## Pb3TeO4I2 (space group Amm2)
HSE results
calculated Eg^dir: 2.98 eV
calculated electronic band gap Eg with SOC included: 2.15 eV
calculated lowest direct energy gap with spin–orbit effects: 2.51 eV

## Sr(VO)2(PO4)2·4H2O (space group Cc, monoclinic)
r²SCAN+U results
bulk modulus B: 80 GPa

## IrLa3Sb (space group Pnma, orthorhombic)
r²SCAN+rVV10 results
DOS at the Fermi level: 0.54 per eV per atom

## CaK3HAs2O8 (space group C2/m, monoclinic)
r²SCAN results
average QTAIM atomic volume of K: 19.5 Å^3
average QTAIM atomic volume of Ca: 11.7 Å^3
average QTAIM atomic volume of H: 1.2 Å^3
average QTAIM atomic volume of As: 7.8 Å^3
average QTAIM atomic volume of O: 17.5 Å^3

## Ni6SbTe2 (space group I4mm)
r²SCAN results
remark: metallic, and in good metals electrons carry most of the heat
Pugh ratio (K/G): 2.55
compressional wave velocity: 4.53 km s⁻¹
speed of sound (transverse waves): 2.30 km s⁻¹
mean acoustic wave velocity: 2.58 km s⁻¹
Debye characteristic temperature: 310 K
minimum lattice contribution to the thermal conductivity: 0.83 W/(m K)

## In5PtMg8 (space group I-4m2, tetragonal)
r²SCAN results
mean interband ε″ (800–2500 nm): 75

## C7H6ClN3 (space group P21/c, monoclinic)
r²SCAN+rVV10 results
electron effective mass mn* (density of states): 2.8 mₑ
CB effective density of states at 300 K: 1.2e+20 cm^-3
energy separation between the two lowest conduction bands: 0.00 eV
hole mass: 2.8 mₑ
effective hole mass for density of states calculations: 4.0 mₑ
NV (300 K): 2e+20 cm^-3

## PtRu3La2Ge4 (space group P-4m2, tetragonal)
r²SCAN results
Pt 5d electron count per atom (filled states): 8.9
centroid of the occupied Pt 5d PDOS (EF = 0): -4.28 eV
Ge 4s electron count per atom (filled states): 1.3
centroid of the occupied Ge 4s PDOS (EF = 0): -9.35 eV
Ge 4p electron count per atom (filled states): 2.7
centroid of the occupied Ge 4p PDOS (EF = 0): -3.59 eV

## RhW4Nb5 (space group P4/mmm, tetragonal)
r²SCAN results
free-carrier plasma energy without interband screening: 5.02 eV
smallest principal Drude plasma energy ħω_p: 4.34 eV
lowest-energy plasmon: 14.28 eV
quasi-static Q_LSPR (−ε1/ε2) at 633 nm: 0.37
solar absorptance of an opaque sample: 33 %
T_vis of a 10 nm film: 19 %

## C18H48Si4Sn (space group R3, rhombohedral)
r²SCAN+rVV10 results
formation enthalpy: -0.18 eV per atom

## Ni2La3Si7 (space group Cmmm, orthorhombic)
r²SCAN results
La 5d electron count per atom (filled states): 2.5
centroid of the occupied La 5d PDOS (EF = 0): -3.09 eV
La 4f electron count per atom (filled states): 0.2
centroid of the occupied La 4f PDOS (EF = 0): -1.84 eV
Ni 3d electron count per atom (filled states): 8.8
centroid of the occupied Ni 3d PDOS (EF = 0): -2.64 eV

## LaCuSn (space group F-43m)
r²SCAN results
La 5d partial density of states at the Fermi level per eV per La atom: 0.11
La 4f partial density of states at the Fermi level per eV per La atom: 0.009
Cu 3d partial density of states at the Fermi level per eV per Cu atom: 0.011
Sn 5s partial density of states at the Fermi level per eV per Sn atom: 0.00
Sn 5p partial density of states at the Fermi level per eV per Sn atom: 0.051

## FeNbTe4 (space group Pmn21)
r²SCAN+rVV10 results
DOS at the Fermi level: 0.31 per eV per atom

## HgCuSCl (space group Pmma, orthorhombic)
r²SCAN+rVV10 shifted to the HSE06 gap results
calculated E_onset − Eg: 0.22 eV
direct absorption edge (α = 10 μm⁻¹): 3.01 eV
direct optical absorption coefficient α at λ = 589 nm: 0.00 per μm
maximum theoretical PV efficiency for a 0.5-micrometer-thick absorber (direct absorption only): 15.4 %

## InPd3Nb12 (space group Pmmm, orthorhombic)
r²SCAN results
plasma frequency ωp: 2.42 eV
rms Fermi velocity ⟨v_F²⟩^(1/2): 1.77 ×10⁵ m/s
ρ0 × λ: 17.1 ×10⁻¹⁶ Ω m²
lowest free-carrier plasma energy: 2.02 eV
maximum plasma frequency: 2.77 eV
resistivity scaling figure of merit ρλ for the best axis: 13.7 ×10⁻¹⁶ Ω m²

## NpCs2O2Br4 (space group C2/m, monoclinic)
r²SCAN+U results
magnetisation μ0M: 0.039 T

## ordered Mg0.125Zn0.875O (space group P3m1, trigonal)
HSE results
calculated band-gap energy: 2.82 eV

## In5Ir2Sc4 (space group P2/m, monoclinic)
r²SCAN results
volume per atom: 21.1 Å3/atom

## MnAs2Te4 (space group C2/m, monoclinic)
r²SCAN+rVV10 results
Pugh ratio (K/G): 2.05
compressional wave velocity: 2.84 km s⁻¹
speed of sound (transverse waves): 1.54 km s⁻¹
mean acoustic wave velocity: 1.72 km s⁻¹
Debye characteristic temperature: 168 K
minimum lattice contribution to the thermal conductivity: 0.35 W/(m K)

## MgNi2O3 (space group P-3m1)
HSE results
max abs(m) in Ni atomic spheres: 1.69 Bohr magnetons
max abs(m) in O atomic spheres: 0.12 Bohr magnetons

## Sn2AgPtBa (space group P4/nmm, tetragonal)
r²SCAN results
real part of the relative permittivity at 633 nm: -6.9
imaginary dielectric function ε2(633 nm): 14

## Ti4WIr (space group P-3m1)
r²SCAN results
DOS at the Fermi level: 1.09 per eV per atom

## Zr4IrPt (space group P4/mcc)
r²SCAN results
average QTAIM atomic volume of Zr: 17.8 Å^3
average QTAIM atomic volume of Ir: 25.2 Å^3
average QTAIM atomic volume of Pt: 25.1 Å^3

## ordered Hf1.5Zr0.5Au (space group P4mm, tetragonal)
r²SCAN results
ρλ along the worst axis: 32.3 ×10⁻¹⁶ Ω m²

## In2Pt2Sr (space group C2/m, monoclinic)
r²SCAN results
average net Bader charge per Sr atom: 1.45 e
average net Bader charge per Pt atom: -1.13 e
average net Bader charge per In atom: 0.40 e

## C11H20N2O2 (space group Pc, monoclinic)
r²SCAN+rVV10 results
minimum H–N interatomic distance: 1.02 Å
minimum C–H interatomic distance: 1.09 Å
minimum C–O interatomic distance: 1.22 Å
minimum C–N interatomic distance: 1.35 Å

## Zn6CaSr5 (space group Cmmm, orthorhombic)
r²SCAN results
reflectivity at 450 nm: 61 %
reflectivity at 550 nm: 62 %
reflectivity at 633 nm: 59 %
reflectivity at 650 nm: 58 %

## GaNpSn2Br8 (space group P2/m)
r²SCAN+U results
energy above the convex hull: 71 meV/atom
ρ_calc: 4.54 g/cm3

## Au4Ag4Ca3 (space group Immm, orthorhombic)
r²SCAN results
ρλ along the worst axis: 24.4 ×10⁻¹⁶ Ω m²

## CuDySb2 (space group P4/nmm, tetragonal)
r²SCAN results
DOS at the Fermi level: 0.30 per eV per atom

## SnPd3Sr2As4 (space group P-4m2, tetragonal)
r²SCAN results
average QTAIM atomic volume of Sr: 19.0 Å^3
average QTAIM atomic volume of Pd: 20.9 Å^3
average QTAIM atomic volume of Sn: 23.3 Å^3
average QTAIM atomic volume of As: 22.8 Å^3

## Mg2Pd9Au (space group P4/mmm)
r²SCAN results
volume per atom: 15.3 Å3/atom